DFT results

| formula | symmetry | system | theory | result |
|---|---|---|---|---|
| triclinic C6H4O4N4 | P-1 | - | HSE06+D3 | volume 10 Å³/atom |
| orthorhombic AcBiI | Cmcm | wavelength: 633, thickness: 10 | r2SCAN | plasma energy (minimum over polarisation directions) 0.29 eV; 633 nm reflectivity 35 %; −ε_1/ε_2 at 633 nm 0.00; CIELAB L* 62; CIELAB red–green component 6; b* 1 |
| hexagonal RaPd3Ga2 | P6/mmm | - | r2SCAN | magnetization M 0.0 Bohr magnetons per atom |
| cubic TiRu3C | Pm-3m | - | r2SCAN | magnetization M 0.0 Bohr magnetons per atom |
| InNbO4 | P2/c | - | r2SCAN | theoretical Kane parameter E_p for the transition across the lowest direct bandgap 0.32 eV |
| K2NbO3(OH) | Pc | - | r2SCAN | D_calc 3.53 g/cm^3; cohesion energy 5.00 eV per atom |
| tetragonal Rb2TeI6 | P4/mnc | - | r²SCAN+rVV10 | theoretical Kane parameter E_p for the transition across the lowest direct bandgap 1.30 eV |
| tetragonal RbNaO | P4/nmm | - | r²SCAN+rVV10 | pressure coefficient of the mean refractive index -0.14 10⁻³ per GPa; largest stress-optical coefficient 7.8 per TPa; maximum acousto-optical figure of merit n⁶p²/(ρv³) for longitudinal sound waves 0.67 10⁻¹⁵ s³/kg; maximum n⁷p²/(ρv) for Brillouin scattering 22.7 10⁻⁹ m² s/kg |